CoNiP₂ (cobalt nickel phosphide) [#123] by MACE-MPA-0 (machine-learned potential) => formation energy -0.04 eV per atom
B20 NiSi [P213] by DFT-PBEsol (remark: doubtful: it includes the strain energy of another functional's geometry) => formation energy -0.50 eV per atom; vs observed: NiSi (Pnma): formation enthalpy -89.6 kJ/mol (298 K)
Zn₂Cd₂SeTe₃ [#160], -1.2% biaxial strain in the (0001) plane by Stillinger-Weber (force field) => volume 29.1 Å³ per atom
TiSnS₂Se₂ [#187], at 6 GPa by r2SCAN+rVV10 => density of states at the Fermi level 0.296 states/eV per atom
Ga2AlP2As [P3m1], +2% uniaxial strain along [1-100] by DFT-PBE => volume 22.3 Å³ per atom
Pb₂NBr [#166] by r2SCAN+rVV10 => density of states within about 0.2 eV of the Fermi level 0.098 states/eV per atom
Sn₂GeSiO₈ [#6], +1.5% biaxial strain in the (001) plane by DFT-PBE => theoretical smallest direct gap 1.392 eV
CdHgSSe [#156], -0.8% uniaxial strain along [0001] by Stillinger-Weber (force field) => volume 26.3 Å³ per atom
WReO₆ (tungsten rhenium oxide) [#123], -3% biaxial strain in the (110) plane by DFT-PBEsol => density of states within about 0.2 eV of the Fermi level 0.158 states/eV per atom
ZrGeO₄ [#59] by DFT-r2SCAN => formation energy -2.55 eV per atom
K2TaBiO6 [Amm2] by DFT-PBEsol => volume 13.7 Å³ per atom
CrNbCN [P4/mmm] by MACE-MPA-0 (machine-learned potential) (remark: not the ground state) => elastic constant C44 76.76 GPa, Poisson's ratio (Hill average) 0.281, longitudinal speed of sound in a polycrystal 7.043 km/s, transverse speed of sound in a polycrystal 3.889 km/s, elastic Debye temperature 599.4 K